{"compound": "(110)-oriented NaCu₃Mn₄O₁₂ surface", "space_group": "Im3̄, #204", "method": "r2SCAN", "E_surf [J m⁻²]": 1.23}
{"compound": "(001)-oriented LiAl₅Te₈ surface", "space_group": "C2, #5", "method": "r2SCAN+rVV10", "E_surf [J m⁻²]": 0.49}
{"compound": "(100)-oriented Ta₂₄Os₅Ir₃ surface", "space_group": "Im3̄, #204", "method": "PBEsol", "E_surf [J m⁻²]": 3.20}
{"compound": "PaPt5Al", "space_group": "P4/mmm", "system": "(113) surface", "method": "r2SCAN", "E_surf [J m⁻²]": 1.64}
{"compound": "(102)-oriented CuGeO₃ surface", "space_group": "Pmmn, #59", "method": "r2SCAN+U+rVV10", "E_surf [J m⁻²]": 0.28}
{"compound": "KPtGa4Ge2", "space_group": "Pmm2", "system": "(012) surface", "method": "r2SCAN+rVV10", "E_surf [J m⁻²]": 0.86}
{"compound": "TaSe3", "space_group": "P21/m", "system": "(001) surface", "method": "r2SCAN+D4", "E_surf [J m⁻²]": 0.22}
{"compound": "(130)-oriented Sr₄GeTe₂ surface", "space_group": "Pbam, #55", "method": "r2SCAN+rVV10", "E_surf [J m⁻²]": 0.61}
{"compound": "(011̄4)-oriented Ag₂Cu₂Te₃I₂ surface", "space_group": "P3̄m1, #164", "method": "r2SCAN+rVV10", "remark": "perhaps lowered by a distortion", "E_surf [J m⁻²]": 0.27}
{"compound": "Ge2SiP4", "space_group": "I-42m", "system": "(100) surface", "method": "r2SCAN", "E_surf [J m⁻²]": 0.73}
{"compound": "(110)-oriented Y₅Bi₂InS₁₂ surface", "space_group": "C2/c, #15", "method": "r2SCAN", "E_surf [J m⁻²]": 0.52}
{"compound": "(103)-oriented Pd₇GaAs₂ surface", "space_group": "I4/mmm, #139", "method": "r2SCAN", "E_surf [J m⁻²]": 1.13}
{"compound": "(011)-oriented Na₃La₈CuNb₄O₂₄ surface", "space_group": "P1̄, #2", "method": "r2SCAN", "E_surf [J m⁻²]": 0.98}
{"compound": "(710)-oriented Ni₃Ga₂GeSi₃ surface", "space_group": "Cmce, #64", "system": "spin polarisation off", "method": "r2SCAN", "remark": "perhaps lowered by a distortion", "E_surf [J m⁻²]": 1.23}
{"compound": "(010)-oriented AcTe₃ surface", "space_group": "Cmcm, #63", "method": "r2SCAN+D4", "E_surf [J m⁻²]": 0.16}
{"compound": "Ta33Zn7", "space_group": "P21/m", "system": "(001) surface", "method": "r2SCAN", "E_surf [J m⁻²]": 1.18}
{"compound": "(001)-oriented V₂MoO₈ surface", "space_group": "Cmm2, #35", "method": "r2SCAN+rVV10", "remark": "may be polar", "E_surf [J m⁻²]": 0.47}
{"compound": "(001)-oriented Nd₇ThRu₈O₂₄ surface", "space_group": "Pm, #6", "method": "r2SCAN", "E_surf [J m⁻²]": 1.65}
{"compound": "(202̄1)-oriented HfTiPd₆ surface", "space_group": "P6₃/mmc, #194", "method": "r2SCAN", "E_surf [J m⁻²]": 2.01}
{"compound": "(331)-oriented Pb₂RhTaO₆ surface", "space_group": "Fm3̄m, #225", "method": "r2SCAN", "E_surf [J m⁻²]": 1.18}
{"compound": "Ca3Sc8In3S16", "space_group": "P63/mmc", "system": "(10-11) surface", "method": "r2SCAN+rVV10", "E_surf [J m⁻²]": 0.78}
{"compound": "(301̄)-oriented Lu₁₂Zr₁₁PO₄₁N surface", "space_group": "Cm, #8", "method": "r2SCAN", "E_surf [J m⁻²]": 1.16}
{"compound": "(001)-oriented CsThIr₄Ge₄ surface", "space_group": "P4mm, #99", "method": "r2SCAN", "E_surf [J m⁻²]": 0.31}
{"compound": "VO2F", "space_group": "P21/c", "system": "(010) surface", "method": "r2SCAN+rVV10", "E_surf [J m⁻²]": 0.35}
{"compound": "(111)-oriented cubic TiAl₃ surface", "method": "PBEsol", "E_surf [J m⁻²]": 1.13}
{"compound": "(310)-oriented La₃CoC₄ surface", "space_group": "C2/m, #12", "system": "spin polarisation off", "method": "r2SCAN+rVV10", "E_surf [J m⁻²]": 1.29}
{"compound": "4H-SrMnO3", "space_group": "P63/mmc", "system": "(10-12) surface", "method": "r2SCAN", "E_surf [J m⁻²]": 1.31}
{"compound": "Mg2PdO4", "space_group": "Imma", "system": "(101) surface", "method": "r2SCAN+rVV10", "E_surf [J m⁻²]": 1.77}
{"compound": "Cu₄O₃(O₂)", "space_group": "P4̄m2, #115", "system": "(101) surface", "method": "PBEsol", "E_surf [J m⁻²]": 0.67}
{"compound": "(110)-oriented ThHfZrN₄ surface", "space_group": "Cmc2₁, #36", "method": "r2SCAN", "E_surf [J m⁻²]": 1.57}
{"compound": "(100)-oriented KNa₇(C₂O₄)₄ surface", "space_group": "P1, #1", "method": "r2SCAN+rVV10", "E_surf [J m⁻²]": 0.41}
{"compound": "(101̄0)-oriented Pd₂₀In₄B₃ surface", "space_group": "P3̄m1, #164", "method": "r2SCAN", "E_surf [J m⁻²]": 1.50}